- [Ti(C3H3O4)2(OH)2(H2O)]⁰(aq), distorted octahedral, singlet, ligand bound by 3 carboxyl O, protonated at carboxyl O ×2; ligand, in any protonation state: malonate: ωB97M-V/SMD//B3LYP-D4 with no outer waters intrinsic atomic orbital charge on Ti 1.49 e, mean intrinsic atomic orbital charge per malonate ligand -0.50 e, mean intrinsic atomic orbital charge per hydroxide ligand -0.32 e, intrinsic atomic orbital charge on the water ligand 0.16 e, intrinsic atomic orbital charge on the most positive H 0.444 e
- amorphous SiO2 with 4.1 OH per nm², reaction O-H* + RuO4 → O-RuO3(OH)* at a full inhibitor layer of pivalic acid (bound by tBuCOOH + OH* → C5H9O2* + H2O; 2.8 per nm²), less one molecule per cell,, 1.45 nm² cell: r²SCAN+rVV10 (remark: not checked against measurements; one patch of a glass that a learned potential made; the slab has a lower form) transition-state energy (relative to the separated reactants) 0.77 eV, activation barrier (from the adsorbed state) 1.34 eV, shift of the transition-state energy by the inhibitor (inhibited less uninhibited surface, each at its best site) 0.14 eV, reaction energy (from the separated reactants to the adsorbed products) 0.53 eV
- β-Si3N4 (P63/m), Si on N's site next to a vacancy of N, charge +1, C1 symmetry: HSE06 at r²SCAN's lattice bond length Si-N (at the defect) 1.942 Å
- 5-atom molybdenum cluster on the (111) surface of rhodium, lowest-energy isomer identified, without surface reaction: GGA-PBEsol (remark: the same calculation in r2SCAN+rVV10 missed its lab check) binding energy per atom against isolated adatoms (positive if bound) 0.45 eV, energy per atom relative to the bulk metal 1.00 eV, binding energy per atom against free atoms (positive if bound) 6.12 eV, energy to split into adsorbed clusters of 3 and 2 atoms 1.17 eV
- TiN (100), bare, reaction RuO4 → RuO3* + O* at a full inhibitor layer of 1,2,4-triazole (bound by triazole → C2H2N3* + ½ H2; 5.6 per nm²), 1.78 nm² of surface per supercell: rev-vdW-DF2//r²SCAN+rVV10 (remark: not checked against measurements; from a constrained structure, not a true saddle; the top may be a constrained point on the way into the layer) transition-state energy (relative to the separated reactants) 1.27 eV, shift of the transition-state energy by the inhibitor (inhibited less uninhibited surface, each at its best site) 6.89 eV
- reaction NH3 + GeH2(SiH3)2 → GeH2(NH2)(SiH3) + SiH4 in aqueous solution, 1 mol dm⁻³ in pure water, undissociated forms, no explicit solvent: r²SCAN-D4/SMD//B3LYP-D4 (remark: checked against only a few measurements) Gibbs energy of reaction at 25 °C 29.9 kJ/mol
- the reaction WO2Cl2* + SiI3* → WO2Cl* + SiClI3* on Si-terminated tetragonal WSi2(112): RPBE//rev-vdW-DF2 (remark: this method puts whole depositions too far uphill; an adsorbate has partly split) reaction energy (each species adsorbed separately) 0.34 eV
- unsupported 6-cation-layer HfO2 (001) slab cleaved from the tetragonal P42/nmc phase, indexing cell: 3.6 × 3.6 × 5.2 Å, surface substitution: O → 2 F, count on each face: 2 per 25 Å² cell: HSE06 on r²SCAN+rVV10 geometries (remark: not checked against measurements; it may have no barrier to the lower form; only metastable) surface energy (mean of both faces, relative to the crystal and free HF and H2O at 0 K) -0.79 J/m2, energy relative to the bulk monoclinic (P21/c) phase and free HF and H2O at 0 K -53.4 meV per cation, energy change from the bare film (per O replaced by 2 F, taking up HF and giving off H2O, negative if favorable) -1.679 eV, magnitude of the difference between its faces' vacuum levels 0.00 eV, change in ionisation energy from the bare film (from the bulk band edge, mean of both faces) 0.49 eV